MoTaSe3Te (No. 156), P atom occupying a Se lattice site (PSe) (site 1 of 3), 1/12 substitution; DFT-LDA; DOS within ~0.4 eV of EF 0.451 states/eV per atom
TiZr2HfSi4 (No. 6), Nb atom occupying a Zr lattice site (NbZr) (site 4 of 4), 12.5% Nb-doped; r²SCAN; DOS within ~0.4 eV of EF 0.319 states/eV per atom
Ni2PtCoSi4 (No. 11); r²SCAN; DOS within ~0.4 eV of EF 0.282 states/eV per atom
6R-tantalum disulfide (No. 160), P atom occupying a S lattice site (PS) (site 4 of 4), 1/16 substitution; r²SCAN; DOS within ~0.4 eV of EF 0.483 states/eV per atom
Ni3CoSi8 (No. 221), neutral vacancy on the Ni sublattice (VNi), 24-atom simulation cell; r²SCAN; DOS within ~0.4 eV of EF 0.200 states/eV per atom
Ti3NbB4 (Pm), neutral B vacancy (site 1 of 4), under -2.4% of biaxial strain in the (010) plane (on the ordered crystal's own axes), 32-atom cell; AM05; DOS within ~0.4 eV of EF 0.513 states/eV per atom
D022 vanadium trialuminide (No. 139); DFT-LDA; DOS within ~0.4 eV of EF 0.297 states/eV per atom
ZrHf (No. 187), Nb atom occupying a Zr lattice site (NbZr), +2% biaxial strain in the (0001) plane, 1/18 doping; GGA-PBE; DOS within ~0.4 eV of EF 0.981 states/eV per atom
Ga4In2AsSb5 (No. 6), neutral vacancy on the Sb sublattice (VSb) (site 2 of 5), 24-atom simulation cell; r²SCAN; DOS within ~0.4 eV of EF 0.147 states/eV per atom
SnCu2Ag (No. 38); GGA-PBEsol; DOS within ~0.4 eV of EF 0.264 states/eV per atom
PbSnTa6 (No. 200), neutral vacancy on the Sn sublattice (VSn), 32-atom simulation cell; GGA-PBE (remark: doubtful: the average over energy may be far from the value at the Fermi level itself, and can even change the other way); DOS within ~0.4 eV of EF 1.042 states/eV per atom
NaSn2As2 (R-3m), Si substituting for As, 1 in 14; GGA-PBEsol; DOS within ~0.4 eV of EF 0.306 states/eV per atom